At the r2SCAN+rVV10 level, one adsorbed Zn atom on an Cu(100) substrate (adsorption only, no surface reaction) (remark: this method missed its lab check) shows an Eb = E_slab + E_atom − E_slab+atom of 1.72 eV. According to r2SCAN+rVV10, an isolated Sn adatom on θ-TaN (0001) whose next N sites are all taken by NH (adsorption only, no surface reaction) (remark: this method missed its lab check; the program warned about an electronic state; the slab's magnetism may be an artefact; an idealized termination) has an Eb = E_slab + E_atom − E_slab+atom of 2.84 eV. According to rev-vdW-DF2, a single adatom of Re on a one-layer-thick MoTe2 sheet (adsorption only, no surface reaction) (remark: the same calculation in r2SCAN+rVV10 missed its lab check; an atom lies within the surface) has an Eb = E_slab + E_atom − E_slab+atom of 4.76 eV. At the RPBE level, a single In adatom on Pt(111) (unreacted with the surface) (remark: the same calculation in r2SCAN+rVV10 missed its lab check) shows an Eb = E_slab + E_atom − E_slab+atom of 3.26 eV. At the HSE06+D3(BJ)//r2SCAN+rVV10 level, an isolated Ir adatom on clean m-ZrO2(-111) (adsorption only, no surface reaction) (remark: the same calculation in r2SCAN+rVV10 missed its lab check; rests on an intact structure that is metastable against reacting with the surface) shows an Eb = E_slab + E_atom − E_slab+atom of 2.83 eV. At the rev-vdW-DF2 level, a single Mg adatom on bare AlN(10-10) (unreacted with the surface) (remark: the same calculation in r2SCAN+rVV10 missed its lab check) shows an Eb = E_slab + E_atom − E_slab+atom of 1.32 eV. At the r2SCAN+rVV10 level, a single Ir adatom on hydroxylated monoclinic HfO2(-111), with 2.3 terminal OH and 2.3 bridging OH per nm² (including any reaction with the surface) (remark: this method missed its lab check; it reacts with the surface, and a lower structure may well be missing) shows an Eb = E_slab + E_atom − E_slab+atom of 4.19 eV. At the PBEsol level, a single Sb adatom on bare rutile TiO2(110) (unreacted with the surface) (remark: the same calculation in r2SCAN+rVV10 missed its lab check; depends on the slab's thickness) shows an Eb = E_slab + E_atom − E_slab+atom of 1.61 eV. At the PBEsol level, a single Bi atom adsorbed on clean ZrN(100) (adsorption only, no surface reaction) (remark: the same calculation in r2SCAN+rVV10 missed its lab check) shows an Eb = E_slab + E_atom − E_slab+atom of 3.09 eV. At the PBEsol level, a single Au atom adsorbed on clean RuO2(110) (adsorption only, no surface reaction) (remark: the same calculation in r2SCAN+rVV10 missed its lab check; the slab's magnetism may be an artefact) shows an Eb = E_slab + E_atom − E_slab+atom of 1.88 eV. At the r2SCAN+rVV10 level, a single Ni adatom on monolayer 1T-PtSe2 (unreacted with the surface) (remark: this method missed its lab check) shows an Eb = E_slab + E_atom − E_slab+atom of 2.71 eV. At the r2SCAN+rVV10 level, one adsorbed Nb atom on an Ta(110) substrate (adsorption only, no surface reaction) (remark: this method missed its lab check) shows an Eb = E_slab + E_atom − E_slab+atom of 5.81 eV. At the RPBE level, a single Ti adatom on bare CoSi2(111), ending in a Si-Co-Si trilayer (adsorption only, no surface reaction) (remark: the same calculation in r2SCAN+rVV10 missed its lab check) shows an Eb = E_slab + E_atom − E_slab+atom of 6.01 eV. According to HSE06+D3(BJ)//r2SCAN+rVV10, a single Fe atom adsorbed on clean MgO(100) (adsorption only, no surface reaction) (remark: the same calculation in r2SCAN+rVV10 missed its lab check) has an Eb = E_slab + E_atom − E_slab+atom of 1.44 eV. At the PBEsol level, a single Mg adatom on α-cristobalite SiO2(101) with 4.9 single silanols per nm² (adsorption only, no surface reaction) (remark: the same calculation in r2SCAN+rVV10 missed its lab check) shows an Eb = E_slab + E_atom − E_slab+atom of 0.19 eV. At the HSE06+D3(BJ)//r2SCAN+rVV10 level, an individual Sb adatom on the (2×1) reconstruction of Si(100) with all dimer atoms singly H-terminated (adsorption only, no surface reaction) (remark: the same calculation in r2SCAN+rVV10 missed its lab check; rests on an intact structure that is metastable against reacting with the surface) shows an Eb = E_slab + E_atom − E_slab+atom of 0.45 eV.